DFT results

DFT-r2SCAN predicts that nitrogen at the oxygen position next to hydrogen at an interstitial site (N_O–H_i) in rutile germanium oxide [P42/mnm, no. 136] (charge +1, Cs symmetry, atom: the defect's H, with 1 O as neighbours) has a distance H···O (to the nearest acceptor that the O-H faces) of 1.91 Å, a distance O···O (to the nearest acceptor that the O-H faces) of 2.89 Å and an angle O-H···O (to the nearest acceptor that the O-H faces) of 171 degrees.